Simulation summary

When an O atom (neighbours Ga at 1.90 Å (which has 4 O), Ga at 1.92 Å (4 O), Ga at 1.97 Å (5 O); 2.55 Å from the defect) at an O vacancy (charge +1; the missing O was bonded to 3 Ga; nearest metals Ga at 1.7 Å, Ga at 1.9 Å, Ga at 2.1 Å, Ga at 3.0 Å and Ga at 3.5 Å) in amorphous Ga2O3 is calculated with r2SCAN meta-GGA (remark: not checked against measurements; a learned potential made the glass; this form is never the stable one in HSE06), the isotropic ¹⁷O hyperfine coupling is -87.0 MHz, the principal ¹⁷O hyperfine value (smallest in size) is -78.0 MHz, the principal ¹⁷O hyperfine value (middle in size) is -79.0 MHz and the principal ¹⁷O hyperfine value (largest in size) is -104 MHz.
When an O atom (neighbours Ga at 1.87 Å (which has 3 O), Zn at 2.00 Å (4 O), Zn at 2.04 Å (4 O), Zn at 2.36 Å (4 O); 2.7 Å from the defect) at an O vacancy holding one H (charge 0; as H on metal; the missing O was bonded to 1 Ga and 2 Zn; nearest metals Zn at 1.8 Å, Zn at 2.1 Å, Zn at 2.7 Å, Zn at 2.8 Å and Ga at 2.8 Å) in amorphous oxide of Ga and Zn in the atomic ratio 1:5 is calculated with LAK on r2SCAN geometries (remark: not checked against measurements; a learned potential made the glass; the structure isn't a minimum in HSE06; this form is never the stable one in HSE06), the isotropic ¹⁷O hyperfine coupling is -89.0 MHz, the principal ¹⁷O hyperfine value (smallest in size) is -67.0 MHz, the principal ¹⁷O hyperfine value (middle in size) is -68.0 MHz and the principal ¹⁷O hyperfine value (largest in size) is -132 MHz.
We ran r2SCAN meta-GGA on an O atom (neighbours Ga at 1.86 Å (which has 4 O), Zn at 1.99 Å (4 O), Zn at 2.03 Å (4 O), In at 2.34 Å (6 O); 2.31 Å from the defect) at interstitial H (charge 0; as H on metal; nearest metals Zn at 1.7 Å, In at 1.9 Å, Ga at 2.8 Å, Zn at 2.8 Å and In at 2.9 Å) in amorphous InGaZnO4 (remark: a learned potential made the glass; the structure isn't a minimum in HSE06; this form is never the stable one in HSE06) and found that its isotropic ¹⁷O hyperfine coupling is -33.7 MHz, its principal ¹⁷O hyperfine value (smallest in size) is -10.0 MHz, its principal ¹⁷O hyperfine value (middle in size) is -10.1 MHz and its principal ¹⁷O hyperfine value (largest in size) is -81.0 MHz.
We ran r2SCAN meta-GGA on an O atom (neighbours Ga at 2.01 Å (which has 5 O), Ga at 2.02 Å (5 O), In at 2.10 Å (4 O), In at 2.25 Å (5 O); 3.41 Å from the defect) at an O vacancy (charge +1; the missing O was bonded to 1 In, 1 Ga and 1 Zn; nearest metals Ga at 1.7 Å, Zn at 2.0 Å, In at 2.1 Å, In at 3.2 Å and Zn at 3.5 Å) in amorphous indium gallium zinc oxide with an atomic ratio of In:Ga:Zn = 2:3:1 (remark: not checked against measurements; a learned potential made the glass; this form is never the stable one in HSE06) and found that its isotropic ¹⁷O hyperfine coupling is -47.7 MHz, its principal ¹⁷O hyperfine value (smallest in size) is -38.1 MHz, its principal ¹⁷O hyperfine value (middle in size) is -38.2 MHz and its principal ¹⁷O hyperfine value (largest in size) is -66.7 MHz.
We ran r2SCAN meta-GGA on an O atom (neighbours Ga at 1.87 Å (which has 4 O), Zn at 1.97 Å (3 O), Zn at 2.02 Å (4 O), Zn at 2.10 Å (5 O); 2.85 Å from the defect) at an O vacancy (charge +1; the missing O was bonded to 1 In and 3 Zn; nearest metals Zn at 1.7 Å, Zn at 1.9 Å, In at 2.1 Å, Zn at 2.5 Å and Ga at 3.6 Å) in amorphous indium gallium zinc oxide with an atomic ratio of In:Ga:Zn = 1:1:4 (remark: not checked against measurements; a learned potential made the glass; it may ionize in a larger cell; this form is never the stable one in HSE06) and found that its isotropic ¹⁷O hyperfine coupling is -43.6 MHz, its principal ¹⁷O hyperfine value (smallest in size) is -35.5 MHz, its principal ¹⁷O hyperfine value (middle in size) is -35.6 MHz and its principal ¹⁷O hyperfine value (largest in size) is -59.8 MHz.
We ran LAK on r2SCAN geometries on an O atom (neighbours Ga at 1.84 Å (which has 3 O), Ga at 1.85 Å (4 O), In at 2.23 Å (5 O); 2.95 Å from the defect) at an O vacancy (charge +1; the missing O was bonded to 1 In and 2 Ga; nearest metals Ga at 1.8 Å, Ga at 2.1 Å, In at 2.3 Å, In at 3.1 Å and In at 3.5 Å) in amorphous oxide of In and Ga in the atomic ratio 2:1 (remark: not checked against measurements; a learned potential made the glass; it may ionize in a larger cell; this form is never the stable one in HSE06) and found that its isotropic ¹⁷O hyperfine coupling is -50.1 MHz, its principal ¹⁷O hyperfine value (smallest in size) is -40.5 MHz, its principal ¹⁷O hyperfine value (middle in size) is -40.6 MHz and its principal ¹⁷O hyperfine value (largest in size) is -69.2 MHz.
We ran HSE06 on r2SCAN geometries on an O atom (neighbours Ga at 1.85 Å (which has 4 O), Zn at 1.91 Å (4 O), Ga at 1.92 Å (5 O); 2.63 Å from the defect) at an O vacancy (charge +1; the missing O was bonded to 3 Ga; nearest metals Ga at 1.9 Å, Ga at 2.1 Å, Ga at 2.4 Å, Ga at 2.8 Å and Zn at 3.1 Å) in amorphous oxide of Ga and Zn in the atomic ratio 2:1 (remark: not checked against measurements; a learned potential made the glass; this form is never the stable one in HSE06) and found that its isotropic ¹⁷O hyperfine coupling is -41.1 MHz, its principal ¹⁷O hyperfine value (smallest in size) is -28.3 MHz, its principal ¹⁷O hyperfine value (middle in size) is -28.6 MHz and its principal ¹⁷O hyperfine value (largest in size) is -66.4 MHz.
We ran LAK on r2SCAN geometries on an O atom (neighbours Ga at 1.80 Å (which has 3 O), Zn at 1.87 Å (4 O), Zn at 1.91 Å (4 O); 2.91 Å from the defect) at an O vacancy (charge +1; the missing O was bonded to 2 Ga and 1 Zn; nearest metals Ga at 1.7 Å, Zn at 1.9 Å, Zn at 2.5 Å, Ga at 3.2 Å and Zn at 3.6 Å) in amorphous oxide of Ga and Zn in the atomic ratio 1:2 (remark: not checked against measurements; a learned potential made the glass; this form is never the stable one in HSE06) and found that its isotropic ¹⁷O hyperfine coupling is -39.9 MHz, its principal ¹⁷O hyperfine value (smallest in size) is -28.9 MHz, its principal ¹⁷O hyperfine value (middle in size) is -29.3 MHz and its principal ¹⁷O hyperfine value (largest in size) is -61.4 MHz.
We ran HSE06 on r2SCAN geometries on an O atom (neighbours Ga at 1.82 Å (which has 4 O), Zn at 1.99 Å (4 O), In at 2.16 Å (4 O); 3.06 Å from the defect) at an O vacancy (charge +1; the missing O was bonded to 1 In and 2 Ga; nearest metals Ga at 1.7 Å, In at 1.8 Å, Ga at 2.8 Å, Zn at 3.3 Å and Ga at 3.4 Å) in amorphous indium gallium zinc oxide with an atomic ratio of In:Ga:Zn = 1:2:1 (remark: not checked against measurements; a learned potential made the glass; this form is never the stable one in HSE06) and found that its isotropic ¹⁷O hyperfine coupling is -46.2 MHz, its principal ¹⁷O hyperfine value (smallest in size) is -30.9 MHz, its principal ¹⁷O hyperfine value (middle in size) is -31.4 MHz and its principal ¹⁷O hyperfine value (largest in size) is -76.4 MHz.
When an O atom (neighbours Ga at 1.92 Å (which has 3 O), Ga at 1.97 Å (5 O), Zn at 2.01 Å (4 O), Zn at 2.08 Å (5 O); 3.18 Å from the defect) at an O vacancy (charge +1; the missing O was bonded to 1 Ga and 3 Zn; nearest metals Ga at 1.9 Å, Zn at 2.5 Å, Zn at 2.6 Å, Zn at 2.7 Å and Ga at 3.6 Å) in amorphous oxide of Ga and Zn in the atomic ratio 1:1 is calculated with HSE06 on r2SCAN geometries (remark: not checked against measurements; a learned potential made the glass; this form is never the stable one in HSE06), the isotropic ¹⁷O hyperfine coupling is -63.5 MHz, the principal ¹⁷O hyperfine value (smallest in size) is -52.9 MHz, the principal ¹⁷O hyperfine value (middle in size) is -53.2 MHz and the principal ¹⁷O hyperfine value (largest in size) is -84.3 MHz.
When an O atom (neighbours In at 2.14 Å (which has 6 O), In at 2.17 Å (4 O), Zn at 2.20 Å (5 O), In at 2.21 Å (6 O); 3.76 Å from the defect) at an O vacancy holding one H (charge 0; as H on metal; the missing O was bonded to 3 In and 1 Ga; nearest metals In at 2.0 Å, Ga at 2.1 Å, In at 2.2 Å, In at 2.3 Å and Zn at 3.2 Å) in amorphous indium gallium zinc oxide with an atomic ratio of In:Ga:Zn = 3:1:2 is calculated with r2SCAN meta-GGA (remark: not checked against measurements; a learned potential made the glass; it may ionize in a larger cell; this form is never the stable one in HSE06), the isotropic ¹⁷O hyperfine coupling is -37.3 MHz, the principal ¹⁷O hyperfine value (smallest in size) is -28.0 MHz, the principal ¹⁷O hyperfine value (middle in size) is -28.1 MHz and the principal ¹⁷O hyperfine value (largest in size) is -55.7 MHz.
When an O atom (neighbours Ga at 1.83 Å (which has 3 O), Ga at 2.10 Å (6 O), In at 2.17 Å (4 O), In at 2.36 Å (6 O); 3.2 Å from the defect) at an O vacancy (charge +1; the missing O was bonded to 1 In, 2 Ga and 1 Zn; nearest metals In at 2.0 Å, Ga at 2.0 Å, Zn at 2.5 Å, Ga at 2.5 Å and Ga at 3.5 Å) in amorphous indium gallium zinc oxide with an atomic ratio of In:Ga:Zn = 3:2:1 is calculated with HSE06 on r2SCAN geometries (remark: not checked against measurements; a learned potential made the glass; this form is never the stable one in HSE06), the isotropic ¹⁷O hyperfine coupling is -29.9 MHz, the principal ¹⁷O hyperfine value (smallest in size) is -17.4 MHz, the principal ¹⁷O hyperfine value (middle in size) is -17.7 MHz and the principal ¹⁷O hyperfine value (largest in size) is -54.6 MHz.